First-principles data

| Crystal | Space group | Theory | Electron work function [eV] |
|---|---|---|---|
| LaCuGe₂(001) surface | Cmcm, no. 63 | DFT (r2SCAN) | 3.75 |
| Cr₃GeC(130) surface | Cmcm, no. 63 | DFT-PBEsol | 4.66 |